First-principles data

With DFT-r2SCAN, we obtain for a dilute Mg solute in D022 titanium trialuminide (I4/mmm) (remark: it replaces Ti) a heat of solution at saturation of 0.55 eV and a change of volume of 5.9 Å³ per solute atom.
With DFT-HSE06, we obtain for Vac(Nb) in baddeleyite-type niobium(V) oxynitride a transition level above valence band (+3/+1) of 1.33 eV, a transition level below conduction band (+3/+1) of 1.44 eV, a transition level above valence band (+1/-5) of 1.98 eV and a transition level below conduction band (+1/-5) of 0.79 eV.
With r2SCAN+U, we obtain for CaMnC2O6 (0001) (R-3) (a half layer of Ca termination above CO3) a surface energy of 0.83 J/m2.
With DFT-r2SCAN, we obtain for SnBe2SiAs4 (101) (I-4) (Be termination above As and Sn) a work function of 5.11 eV.
With DFT-r2SCAN, we obtain for TiAl3-type InPd3 (112) (I4/mmm) (InPd3 termination above InPd3) an outer atoms move out from slab middle (In) of -0.01 Å and an outer atoms move out from slab middle (Pd) of -0.04 Å.
Calculations on the (100) surface of CaAuAl (Pnma) (ending in Ca over Al) with DFT-r2SCAN yield a tensile surface stress averaged over directions of 0.9 N/m.
With DFT-r2SCAN, we obtain for a dilute Sr solute in alpha-titanium (remark: it replaces Ti) a heat of solution from its element of 3.29 eV, a heat of solution at saturation of 3.29 eV, a change of volume of 14.7 Å³ per solute atom and a strongest binding with a neighbouring vacancy of 1.22 eV.
With DFT-r2SCAN, we obtain for the F(O)–La(Hf) pair in monoclinic hafnium dioxide a lowest energy found relative to the nearest pair (charge 0, 4.87 Å apart) of 0.41 eV and a lowest energy found relative to the nearest pair (charge 0, 4.98 Å apart) of 0.38 eV.